{"formula": "infinite-layer LaNiO2", "xc": "r2SCAN meta-GGA", "heat of formation [eV/atom]": -2.45}
{"formula": "Li3LaAt6", "sg": "No. 12", "xc": "r²SCAN+rVV10", "heat of formation [eV/atom]": -1.27}
{"formula": "Gd2O3", "sg": "No. 12", "xc": "r2SCAN meta-GGA", "heat of formation [eV/atom]": -3.69, "measured": "Gd2O3 (phase not stated): formation enthalpy = -1816 kJ/mol (from heat of combustion of Gd metal, per Gd atom)"}
{"formula": "Si6AsH3", "sg": "No. 36", "xc": "HSEsol", "heat of formation [eV/atom]": 0.06}